thermal ALD of NiSi2 on Si-terminated NiSi2(111) from Ni(EtCp)2, then SiH4, then H2, doses: 10 Pa for 2 s then 100 Pa for 10 s then 100 Pa for 10 s, with 5 s purges / a mean-field microkinetic model on optB88-vdW//rev-vdW-DF2 (worse than guessing on published processes) (remark: this model missed its lab check; growth from the precursor alone may be false; the model has no sink for the precursor's carbon, so any that stays limits growth; saturation is unsure, as dense layers rebuild the surface; unlimited, CVD-like growth from an endless supply of gas, off the film's composition, with solid C favoured) / net Ni growth per cycle (300 °C): 200 atoms/nm² / net Si growth per cycle (300 °C): 1.1 atoms/nm²
bare Ru(0001), band of the bend of CH bonded to two C, Pt and Ru (the 8th highest in wavenumber of 8 such; 2 modes per cell) at the reacting site after the step Pt(MeCp)Me3 → C9H15Pt* + H* (Pt(MeCp)Me3 dissociates at a C-H bond of the ring's methyl), 1.0 nm² cell / r2SCAN+rVV10 (remark: such values missed their lab check in r2SCAN+rVV10; the product may have lower forms) / harmonic wavenumber of the band's lowest mode: 691 cm-1 / harmonic wavenumber of the band's highest mode: 713 cm-1